Calculated properties

Task: estimate the r2SCAN (on a learned potential's structures, which DFT didn't relax again where its forces were small, with any size correction from that potential's own relaxations) result for the calcium yttrium oxide CaY₂O₄ in Fd3̄m (ion: Ca, by: vacancy, directions: 3).
Answer: 3D percolation barrier for vacancy-mediated Ca migration 0.37 eV

Task: estimate the r2SCAN (on a learned potential's structures, which DFT didn't relax again where its forces were small, with any size correction from that potential's own relaxations) result for the calcium scandium sulfide CaSc₂S₄ in Fd3̄m (ion: Ca, by: vacancy, directions: 3).
Answer: 3D percolation barrier for vacancy-mediated Ca migration 0.95 eV

Task: estimate the PBEsol (on a learned potential's structures, which DFT didn't relax again where its forces were small, with any size correction from that potential's own relaxations) result for Ca3PBrCl2 in P4/mmm (ion: Ca, by: vacancy, directions: 3).
Answer: 3D percolation barrier for vacancy-mediated Ca migration 1.09 eV

Task: estimate the PBEsol (on a learned potential's structures, which DFT didn't relax again where its forces were small, with any size correction from that potential's own relaxations) result for the calcium lutetium oxide CaLu₂O₄ in Fd3̄m (ion: Ca, by: vacancy, directions: 3).
Answer: 3D percolation barrier for vacancy-mediated Ca migration 0.41 eV